Calculated properties

hexagonal HfZr₅S₆ [P6̄2m] by PBEsol => second-order elastic constant C33 231.1 GPa, second-order elastic constant C44 82.11 GPa, VRH Poisson's ratio 0.316, isotropic aggregate V_P 5.811 km/s, transverse sound velocity v_t of the polycrystalline aggregate 3.014 km/s, Debye temperature from elastic wave velocities 375.6 K
trigonal BaSbAsO₆ [P312] by PBEsol => second-order elastic constant C33 125.9 GPa, second-order elastic constant C44 37.48 GPa, VRH Poisson's ratio 0.304, isotropic aggregate V_P 5.546 km/s, transverse sound velocity v_t of the polycrystalline aggregate 2.942 km/s, Debye temperature from elastic wave velocities 400.0 K
tetragonal Sn₂ZrO₄ [P4₂/mbc] by B3LYP => second-order elastic constant C33 171.2 GPa, second-order elastic constant C44 26.79 GPa, VRH Poisson's ratio 0.317
tetragonal ZrSiSe₄ [I4₁/amd] by HSE06 => second-order elastic constant C33 203.1 GPa, second-order elastic constant C44 37.85 GPa, VRH Poisson's ratio 0.291, isotropic aggregate V_P 4.947 km/s, transverse sound velocity v_t of the polycrystalline aggregate 2.684 km/s, Debye temperature from elastic wave velocities 306.0 K